Simulation summary

* hexagonal AgSiTm (space group P-62m): DFT-r2SCAN reflectivity at 450 nm 46 %, reflectivity at 550 nm 46 %, reflectivity at 633 nm 47 %, reflectivity at 650 nm 48 %
* BaAgGe (space group Imm2): DFT-r2SCAN reflectivity at 450 nm 52 %, reflectivity at 550 nm 49 %, reflectivity at 633 nm 49 %, reflectivity at 650 nm 49 %
* orthorhombic GeLaMg2N (space group Cmcm): DFT-r2SCAN reflectivity at 450 nm 42 %, reflectivity at 550 nm 45 %, reflectivity at 633 nm 44 %, reflectivity at 650 nm 43 %
* orthorhombic Ge3La2Li2 (space group Cmcm): DFT-r2SCAN reflectivity at 450 nm 46 %, reflectivity at 550 nm 48 %, reflectivity at 633 nm 46 %, reflectivity at 650 nm 45 %
* Ta2Ga2Al (space group C2/c): DFT-r2SCAN reflectivity at 450 nm 45 %, reflectivity at 550 nm 50 %, reflectivity at 633 nm 50 %, reflectivity at 650 nm 50 %
* hexagonal Rh2SbTe2 (space group P6_3/mmc): r2SCAN+rVV10 reflectivity at 450 nm 47 %, reflectivity at 550 nm 52 %, reflectivity at 633 nm 59 %, reflectivity at 650 nm 61 %
* hexagonal MgPRh (space group P-62m): DFT-r2SCAN reflectivity at 450 nm 36 %, reflectivity at 550 nm 46 %, reflectivity at 633 nm 55 %, reflectivity at 650 nm 56 %
* monoclinic Ag3Ba2Zn2 (space group C2/m): DFT-r2SCAN reflectivity at 450 nm 59 %, reflectivity at 550 nm 59 %, reflectivity at 633 nm 60 %, reflectivity at 650 nm 61 %
* Pd3CuAu4 (space group C2/m): DFT-r2SCAN reflectivity at 450 nm 51 %, reflectivity at 550 nm 56 %, reflectivity at 633 nm 60 %, reflectivity at 650 nm 61 %
* Y2AgAu3Zn4 (space group P-4m2): DFT-r2SCAN reflectivity at 450 nm 48 %, reflectivity at 550 nm 69 %, reflectivity at 633 nm 76 %, reflectivity at 650 nm 78 %
* orthorhombic Ca3Ga2 (space group Immm): DFT-r2SCAN reflectivity at 450 nm 53 %, reflectivity at 550 nm 58 %, reflectivity at 633 nm 56 %, reflectivity at 650 nm 57 %
* orthorhombic As2HfNbTe2 (space group Imm2): DFT-r2SCAN reflectivity at 450 nm 46 %, reflectivity at 550 nm 44 %, reflectivity at 633 nm 43 %, reflectivity at 650 nm 42 %